cyclo[CCHCH(O)CHCH]_ads → cyclo[CCCHCH(O)CH]_ads + H_ads at the iridium (100) surface was studied in harmonic transition-state theory on rev-vdW-DF2 (remark: this method missed its lab check on barriers), where its log10 of the forward rate constant in s⁻¹ (200 °C) equals 9.1, its log10 of the forward rate constant in s⁻¹ (300 °C) equals 9.9, its log10 of the forward rate constant in s⁻¹ (400 °C) equals 10.4 and its log10 of the backward rate constant in s⁻¹ (300 °C, per site at unit coverages) equals 8.0. Within harmonic transition-state theory on rev-vdW-DF2, the reaction Mo(CH2CHCH2)(Cp)* → Mo(CH2CHCH2)* + (Cp)* on Mo(111) (remark: this method missed its lab check on barriers; an adsorbate's ring lies on the surface, and has nearly left its metal; DFT didn't follow the whole path) is found to have a log10 of the forward rate constant in s⁻¹ (200 °C) of 2.7, a log10 of the forward rate constant in s⁻¹ (300 °C) of 4.4 and a log10 of the forward rate constant in s⁻¹ (400 °C) of 5.7. Within harmonic transition-state theory on rev-vdW-DF2, dissociation of adsorbed BH₂OC(CH₃)(CHC(CH₃)(O)) into acac* and BH₂* on Ru(0001) (acac: acetylacetonate) (remark: this method missed its lab check on barriers; a lower, chelated state may have been missed) is found to have a log10 of the forward rate constant in s⁻¹ (200 °C) of 2.7, a log10 of the forward rate constant in s⁻¹ (300 °C) of 4.5 and a log10 of the forward rate constant in s⁻¹ (400 °C) of 5.8. Ru(CO)₄* dissociation into Ru(CO)₃* and CO* on the Al/Ru-terminated RuAl(110) surface was studied in harmonic transition-state theory on r2SCAN+rVV10//rev-vdW-DF2 (remark: the same calculation in rev-vdW-DF2 missed its lab check on barriers; a bond is so stretched that an adsorbate may be little more than its pieces; a ligand is bound by another atom than usual; the energy of spin polarization is rev-vdW-DF2's; the barrier may be far too high, as the path may not begin at the reactant's lowest pose; it probably has a faster way to split; the saddle is mainly another motion than the bond's breaking; the slab's lower magnetic state isn't used; further bonds break past the saddle), where its log10 of the forward rate constant in s⁻¹ (200 °C) equals 5.1, its log10 of the forward rate constant in s⁻¹ (300 °C) equals 6.8 and its log10 of the forward rate constant in s⁻¹ (400 °C) equals 8.0. Within harmonic transition-state theory on rev-vdW-DF2, the reaction Rh(acac)(CO)2* → Rh(CO)2* + acac* on Rh(211) precovered with 7.9 NH per nm² (1.78 nm² cell, acac: acetylacetonate) (remark: this method missed its lab check on clean surfaces' barriers; DFT didn't follow the whole path; may be too fast, as any rise to the separated fragments isn't counted) is found to have a log10 of the forward rate constant in s⁻¹ (200 °C) of 1.0, a log10 of the forward rate constant in s⁻¹ (300 °C) of 3.3, a log10 of the forward rate constant in s⁻¹ (400 °C) of 4.9 and a log10 of the reaction probability per collision from the gas (300 °C, if the layer doesn't block it) of -0.2. the reaction Ni(iPr-amd)* → Ni(CH3CH(CH2)NC(CH3)NCH(CH3)CH3)* + H* on Ni/Si-terminated NiSi(010) (axes b < a < c) (iPr-amd: N,N'-diisopropylacetamidinate) was studied in harmonic transition-state theory on r2SCAN+rVV10//rev-vdW-DF2 (remark: the same calculation in rev-vdW-DF2 missed its lab check on barriers; the barrier may be too low, as DFT didn't follow the whole path), where its log10 of the forward rate constant in s⁻¹ (200 °C) equals 0.1, its log10 of the forward rate constant in s⁻¹ (300 °C) equals 2.1, its log10 of the forward rate constant in s⁻¹ (400 °C) equals 3.6 and its log10 of the backward rate constant in s⁻¹ (300 °C, per site at unit coverages) equals -5.0. Within harmonic transition-state theory on optB88-vdW//rev-vdW-DF2, the reaction Al(N(CH3)2)2(dmap)* → Al(N(CH3)2)2* + dmap* on Al-terminated Ni2Al3(10-11) (dmap: 1-dimethylamino-2-propoxide) (remark: the same calculation in rev-vdW-DF2 missed its lab check on barriers; the barrier may be too low, as DFT didn't follow the whole path) is found to have a log10 of the forward rate constant in s⁻¹ (200 °C) of 7.0, a log10 of the forward rate constant in s⁻¹ (300 °C) of 8.1, a log10 of the forward rate constant in s⁻¹ (400 °C) of 8.9, a log10 of the backward rate constant in s⁻¹ (300 °C, per site at unit coverages) of 7.9 and a log10 of the reaction probability per collision from the gas (300 °C) of 0.0. Within harmonic transition-state theory on RPBE//rev-vdW-DF2, the reaction Hf(MeCp)2(NH2)* + H* → Hf(MeCp)(NH2)* + MeCpH* on Hf/N-terminated HfN(100) (MeCpH: 1-methylcyclopentadiene) (remark: the saddle is only one stage's, and another may be higher; DFT didn't follow the whole path) is found to have a log10 of the forward rate constant in s⁻¹ (200 °C, per site at unit coverages) of 2.4, a log10 of the forward rate constant in s⁻¹ (300 °C, per site at unit coverages) of 4.2, a log10 of the forward rate constant in s⁻¹ (400 °C, per site at unit coverages) of 5.6 and a log10 of the backward rate constant in s⁻¹ (300 °C, per site at unit coverages) of 3.1. the reaction AlH(N(CH3)2)* → Al(N(CH3)2)* + H* on Al/Cu-terminated θ-CuAl2(101) was studied in harmonic transition-state theory on RPBE//rev-vdW-DF2, where its log10 of the forward rate constant in s⁻¹ (200 °C) equals 6.6, its log10 of the forward rate constant in s⁻¹ (300 °C) equals 7.8, its log10 of the forward rate constant in s⁻¹ (400 °C) equals 8.6 and its log10 of the backward rate constant in s⁻¹ (300 °C, per site at unit coverages) equals 6.9.